Calculated properties

transition-state theory on optB88-vdW//r²SCAN+rVV10 predicts that MoCl5 adsorbed on a full inhibitor layer of 2,2,6,6-tetramethyl-3,5-heptanedione (enol) (bound by Hthd → C11H19O2* + ½ H2; 1.7 per nm²) on bare TiN(100) (1.78 nm² cell) (remark: not checked against measurements; with estimated vibrations) has an Arrhenius E$_{a}$ for molecular desorption at 400 °C of 4.87 eV, a log10 of the rate constant for non-dissociative desorption in s⁻¹ at 250 °C of -27.7, a log10 of the rate constant for non-dissociative desorption in s⁻¹ at 400 °C of -17.2 and a log10 of the rate constant for non-dissociative desorption in s⁻¹ at 550 °C of -10.6.
optB88-vdW//r²SCAN+rVV10 gives pentakis(dimethylamido)tantalum adsorbed on amorphous RuO$_{2}$ film on Ru(0001) bearing 3.8 OH/nm² (model of the native oxide on Ru) (1.57 nm² cell) (remark: not checked against measurements; its electronic state is in doubt; one patch of a glass that a learned potential made) a non-dissociative adsorption energy (negative if bound) of -2.47 eV.
HSE06-D3(BJ)//r²SCAN+rVV10 predicts that the reaction O-H* + HfCl4 → O-HfCl3* + HCl at a full inhibitor layer of (dimethylamino)trimethylsilane (bound by SiMe3(NMe2) + H* → SiC3H9* + C2H7N; 3.4 per nm²), less one molecule per cell, on 2×1 reconstruction of Si(100) with one OH and one H coadsorbed on each dimer and OH at the same end of every dimer in a row (1.18 nm² cell) (remark: not checked against measurements) has a ΔE$_{rxn}$ (separated reactants → separated products) of -0.64 eV.
transition-state theory on rev-vdW-DF2//r²SCAN+rVV10 gives the reaction AlMe2(OiPr) → AlMe(OiPr)* + Me* (AlMe2(OiPr) = isopropoxodimethylaluminium) at a full inhibitor layer of butanethiol (bound by BuSH → C4H9S* + ½ H2; 6.1 per nm²) on clean W(110) (1.48 nm² cell, gas at 10 Pa) (remark: not checked against measurements; a higher saddle may lie on the way; from a constrained structure, not a true saddle; the inhibitors move aside, over an unknown barrier; the product can fall back, so it assumes a further step that takes 1 s; with estimated vibrations) a log10 of the site-normalised net rate (s⁻¹) at 150 °C, parallel reactions not considered of -50.6, a log10 of the site-normalised net rate (s⁻¹) at 250 °C, parallel reactions not considered of -43.9 and a log10 of the site-normalised net rate (s⁻¹) at 350 °C, parallel reactions not considered of -39.4.
r²SCAN+rVV10 gives the reaction Ru(dmbd)(CO)3 → Ru(dmbd)(CO)2* + CO (Ru(dmbd)(CO)3 = tricarbonyl(2,3-dimethylbutadiene)ruthenium) on amorphous HfO2 with 6.7 F per nm² (1.19 nm² cell) (remark: not checked against measurements; one patch of a glass that a learned potential made; the slab has a lower form) a final-state energy with products adsorbed, relative to reactants at infinite separation of -0.20 eV, a ΔE$_{rxn}$ (separated reactants → separated products) of 0.38 eV and an energy of desorption of the volatile product of 0.58 eV.
transition-state theory on r²SCAN+rVV10 gives the reaction [C6H6N]* + MoO2Cl2 → Cl* + [C6H6N]MoO2Cl at a full inhibitor layer of aniline (bound by aniline → C6H6N* + ½ H2; 3.0 per nm²) on clean Rh(111) (0.99 nm² cell, gas at 10 Pa) (remark: not checked against measurements; an unconfirmed saddle; r2SCAN+rVV10's magnetism here may be an artefact; with estimated vibrations) an Arrhenius activation energy at 400 °C, relative to the adsorbed state of 1.08 eV, a log10(A / s⁻¹) for the reaction from the adsorbed state at 400 °C of 13.2, a log10 of the rate constant from the adsorbed state in s⁻¹ at 400 °C of 5.1, a log k$_{b}$ (base 10, backward reaction, s⁻¹) at 400 °C of 11.2 and a log10 of the reactive sticking probability at 400 °C of -4.7.
transition-state theory on rev-vdW-DF2//r²SCAN+rVV10 gives the reaction Ge-H* + RuCp2 → Ge-Ru(C5H5)* + CpH (RuCp2 = bis(cyclopentadienyl)ruthenium) on Si0.5Ge0.5(100)-(2×1), with one H on each dimer atom (1.22 nm² cell, gas at 10 Pa) (remark: this method missed its lab check on sticking probabilities; one random arrangement of the alloy; with estimated vibrations) a log10 of the site-normalised net rate (s⁻¹) at 150 °C, parallel reactions not considered of -18.5, a log10 of the site-normalised net rate (s⁻¹) at 250 °C, parallel reactions not considered of -14.1, a log10 of the site-normalised net rate (s⁻¹) at 350 °C, parallel reactions not considered of -11.1 and a log10 of the site-normalised net rate (s⁻¹) at 450 °C, parallel reactions not considered of -8.9.
r²SCAN+rVV10 predicts that the reaction Ru(dmpd)* + H2 → RuH(dmpd)* + H* (with that H on an atom that held the fragment) on methylated amorphous SiO2 (a model of SiOCH), with 2.8 Si-CH3 and 1.4 OH per nm², carrying the product of O-H* + Ru(dmpd)2 → O-Ru(dmpd)* + Hdmpd (1.45 nm² cell) (remark: one patch of a glass that a learned potential made; the precursor's own reaction is doubtful; the slab may have a lower form) has a d$_{TS}$(H–O) of the bond formed in the reaction of 1.18 Å, a d$_{TS}$(Ru–H) of the bond formed in the reaction of 1.77 Å, a transition-state distance of the cleaved H-H bond of 1.12 Å and a lower bound on the saddle-point imaginary frequency of 963 cm⁻¹.